When tetragonal Al₂CO [I4̄2d, #122] is calculated with r2SCAN meta-GGA, the frequency of the most intense Raman mode is 457 cm⁻¹, the area percentage of the strongest Raman peak is 65, the absolute Raman scattering efficiency of the strongest line is 690 ×10⁻⁹ per cm per sr, the combined scattering efficiency of all Raman-active modes is 1100 ×10⁻⁹ per cm per sr and the isotropic average of the electronic dielectric tensor is 5.07.
We ran r2SCAN meta-GGA on orthorhombic Ir₂NbScSb₂ [Pmn2₁, #31] and found that its frequency of the most intense Raman mode is 212 cm⁻¹, its area percentage of the strongest Raman peak is 14, its absolute Raman scattering efficiency of the strongest line is 1300 ×10⁻⁹ per cm per sr, its combined scattering efficiency of all Raman-active modes is 9500 ×10⁻⁹ per cm per sr and its isotropic average of the electronic dielectric tensor is 15.95.